| crystal | space group | case | theory | surface formation energy [J m⁻²] |
|---|---|---|---|---|
| Ba4In6O13 | Iba2 | (1 0 0) facet, terminated by a half-occupied layer of O over O | r2SCAN meta-GGA | 0.96 |
| EuPd2Si2 | I4/mmm | (1 0 1) facet, terminated by a half-occupied layer of Eu over Pd | r2SCAN meta-GGA | 1.30 |
| Ba10Al3Ge7 | P6_3/mcm | (0001) facet, terminated by a half-occupied layer of Ba over 3 Ba | r2SCAN meta-GGA | 0.43 |
| NdRu2Ge2 | I4/mmm | (0 0 1) facet, terminated by a half-occupied layer of Nd over Ge | r2SCAN meta-GGA | 1.25 |